First-principles data

- lanthanum gold gallium silicide (LaAu2GaSi) in P4/nmm, No. 129, (100) surface plane, 6.5 Å thick: DFT-PBEsol (remark: doubtful) density of states within about 0.2 eV of the Fermi level 0.518 states/eV per atom
- intermetallic Y2ZnAl(110) surface in Fm-3m, No. 225, 7.5 Å thick: DFT-r2SCAN (remark: doubtful) density of states within about 0.2 eV of the Fermi level 0.671 states/eV per atom
- hafnium titanium nitride (Hf2TiN3) in P2_1/m, No. 11, (100) surface plane, 5.4 Å thick: DFT-PBEsol density of states within about 0.2 eV of the Fermi level 0.457 states/eV per atom
- intermetallic Mn3Co(0001) surface in P6_3/mmc, No. 194, 3.9 Å thick: DFT-HSE06 density of states within about 0.2 eV of the Fermi level 0.842 states/eV per atom